Calculated properties

compound; system; functional; remark; result
RuOF₄ on the (0001) surface of ruthenium precovered with 23.6 boron atoms per nm²; simulation cell of 1.02 nm² in the surface plane; RPBE//rev-vdW-DF2; "the same calculation in rev-vdW-DF2 missed its lab check on clean surfaces; it may split as it lands; the layer has a lower arrangement that the search missed; the search may have missed a lower arrangement of the layer; it binds differently on the clean surface"; E_ads − E_ads(clean surface), positive if weaker -0.75 eV
Co(CO)₃(NO)* → Co(CO)₃* + NO* on the (100) face of CoSi, Co/Si-terminated, with 4.3 I nm⁻² preadsorbed; simulation cell of 1.17 nm² in the surface plane; RPBE//rev-vdW-DF2; "any barrier to entering the layer is left out; the top lies below the separated reactants or products"; transition-state energy referenced to the vapor-phase reactant 0.78 eV
H₂O(ads) → OH(ads) + H(ads) on Mo(110) at a (CH₃)₃CN precoverage of 2.9 nm⁻²; simulation cell of 1.75 nm² in the surface plane; harmonic transition-state theory on rev-vdW-DF2; "this method missed its lab check on clean surfaces' barriers; any barrier to entering the layer is left out"; log10 of the reactive sticking probability at 300 °C, assuming no blocking by the layer -0.5
aqueous-phase Si–O bond cleavage by H2O in a Si(CH₃)(OH)₂-OSiH₃ cluster model of low-k organosilicate glass; no further explicit waters, etchant at 1 mol/L, an alternative to the lowest path found, direct path with no adduct; DLPNO-CCSD(T)/CBS//B3LYP-D4 plus ωB97M-V/SMD solvation; this method missed its lab check; maximum Gibbs energy rise from the reactants or any minimum to a later transition state at 25 °C 159.3 kJ/mol